DFT results

Calculations on an O atom (bonded to 2 Ga; 2.38 Å from the defect) at interstitial H (charge -1; as a hydroxyl; nearest metals Zn at 2.5 Å, Ga at 2.5 Å, Zn at 2.6 Å, Ga at 2.8 Å and Ga at 3.0 Å) in amorphous Ga-Zn oxide (Ga:Zn = 5:1) with HSE06 on r2SCAN geometries (remark: such values missed their lab check; a learned potential made the glass; metals trap two of the electrons) yield a quadrupole coupling C_Q of ¹⁷O of 5.81 MHz.

Calculations on an O atom (bonded to 2 Ga and 1 Zn at 1.83 to 1.97 Å) in amorphous Ga-Zn oxide (Ga:Zn = 2:1) (defect-free, quenched sample 8) with HSE06 on r2SCAN geometries (remark: such values missed their lab check; a learned potential made the glass) yield a quadrupole coupling C_Q of ¹⁷O of 5.67 MHz.

Calculations on an O atom (bonded to 2 In and 1 Zn; to 3 In and 1 Zn without the defect; 1.89 Å from the defect) at an O vacancy (charge +2; the missing O was bonded to 2 In and 1 Zn; nearest metals In at 2.1 Å, Zn at 2.4 Å, In at 3.0 Å, Zn at 3.0 Å and In at 3.2 Å) in amorphous In-Zn oxide (In:Zn = 2:1) with HSE06 on r2SCAN geometries (remark: such values missed their lab check; a learned potential made the glass; includes a lasting rearrangement of the glass) yield a quadrupole coupling C_Q of ¹⁷O of 3.70 MHz.

Calculations on an O atom (bonded to 1 In, 1 Ga and 1 Zn; 2.79 Å from the defect) at an O vacancy (charge 0; the missing O was bonded to 1 Ga and 3 Zn; nearest metals Zn at 1.6 Å, Ga at 1.7 Å, Zn at 2.3 Å, Zn at 2.5 Å and In at 3.2 Å) in non-crystalline In–Ga–Zn oxide with [In]:[Ga]:[Zn] = 3:2:1 with DFT-r2SCAN (remark: such values missed their lab check; a learned potential made the glass) yield a quadrupole coupling C_Q of ¹⁷O of 3.93 MHz and a field-gradient asymmetry η of 0.42.

With HSE06 on r2SCAN geometries, we obtain for an O atom (bonded to 1 Ga and 2 Zn; 2.80 Å from the defect) at an O vacancy holding two H (charge 0; as two H on metals; the missing O was bonded to 1 Ga and 2 Zn; nearest metals Ga at 1.8 Å, Zn at 2.0 Å, Zn at 2.1 Å, Zn at 2.8 Å and Zn at 3.7 Å) in amorphous Ga-Zn oxide (Ga:Zn = 1:1) (remark: such values missed their lab check; a learned potential made the glass) a quadrupole coupling C_Q of ¹⁷O of 5.30 MHz.

With HSE06 on r2SCAN geometries, we obtain for an O atom (bonded to 1 Ga and 2 Zn; 3.90 Å from the defect) at interstitial H (charge -1; as a hydroxyl; nearest metals Zn at 2.4 Å, Zn at 2.5 Å, Zn at 2.5 Å, Ga at 2.5 Å and Zn at 2.9 Å) in non-crystalline In–Ga–Zn oxide with [In]:[Ga]:[Zn] = 1:1:2 (remark: such values missed their lab check; a learned potential made the glass; it may ionize in a larger cell; metals trap two of the electrons, and in HSE06 such forms are almost never as stable as charge +1) a quadrupole coupling C_Q of ¹⁷O of 4.42 MHz.

With HSE06 on r2SCAN geometries, we obtain for an O atom (bonded to 3 Ga at 1.82 to 1.94 Å) in amorphous In-Ga oxide (In:Ga = 1:5) (defect-free, quenched sample 4) (remark: such values missed their lab check; a learned potential made the glass) a quadrupole coupling C_Q of ¹⁷O of 4.44 MHz.

With DFT-r2SCAN, we obtain for an O atom (bonded to 2 In and 2 Zn at 1.99 to 2.30 Å) in amorphous InZnO_x (In/Zn = 5/1) (defect-free, quenched sample 7) (remark: such values missed their lab check; a learned potential made the glass) a quadrupole coupling C_Q of ¹⁷O of 3.84 MHz and a field-gradient asymmetry η of 0.76.

Calculations on an O atom (bonded to 1 In and 2 Ga; 3.69 Å from the defect) at interstitial H (charge +1; as a hydroxyl; nearest metals In at 2.6 Å, In at 2.7 Å, Ga at 2.7 Å, In at 2.8 Å and In at 3.0 Å) in non-crystalline In–Ga–Zn oxide with [In]:[Ga]:[Zn] = 2:1:2 with DFT-r2SCAN (remark: such values missed their lab check; a learned potential made the glass) yield a quadrupole coupling C_Q of ¹⁷O of 5.34 MHz and a field-gradient asymmetry η of 0.60.

With DFT-r2SCAN, we obtain for an O atom (bonded to 2 In and 2 Zn; 3.20 Å from the defect) at an O vacancy with one H 2.9 Å away (charge -1; as H on metal; the missing O was bonded to 4 Zn; the metals nearest to the vacant site are Zn at 1.5 Å, Zn at 1.6 Å, Zn at 1.8 Å, Zn at 2.3 Å and Zn at 3.2 Å) in amorphous InZnO_x (In/Zn = 1/2) (remark: such values missed their lab check; a learned potential made the glass; it may ionize in a larger cell; metals trap two of the electrons, and in HSE06 such forms are almost never as stable as charge +1; the sign means little, as η is near 1) a quadrupole coupling C_Q of ¹⁷O of -2.44 MHz and a field-gradient asymmetry η of 0.95.

Calculations on an O atom (neighbours Ga at 1.87 Å (which has 4 O), Zn at 1.88 Å (3 O), In at 2.07 Å (5 O); 3.83 Å from the defect) at an O vacancy (charge 0; the missing O was bonded to 2 In, 1 Ga and 1 Zn; nearest metals In at 1.8 Å, Zn at 1.9 Å, In at 2.3 Å, Zn at 3.2 Å and Ga at 3.2 Å) in non-crystalline In–Ga–Zn oxide with [In]:[Ga]:[Zn] = 1:3:2 with DFT-r2SCAN (remark: such values missed their lab check; a learned potential made the glass; includes a lasting rearrangement of the glass) yield a quadrupole coupling C_Q of ¹⁷O of 4.68 MHz and a field-gradient asymmetry η of 0.09.

With LAK on r2SCAN geometries, we obtain for an O atom (bonded to 3 In and 1 Zn; 3.37 Å from the defect) at interstitial H (charge -1; as H on metal; nearest metals Zn at 1.7 Å, Ga at 1.8 Å, In at 2.6 Å, Ga at 3.0 Å and Zn at 3.0 Å) in non-crystalline In–Ga–Zn oxide with [In]:[Ga]:[Zn] = 2:1:3 (remark: such values missed their lab check; a learned potential made the glass; usually not the lowest form at this charge; the sign means little, as η is near 1) a quadrupole coupling C_Q of ¹⁷O of -1.96 MHz.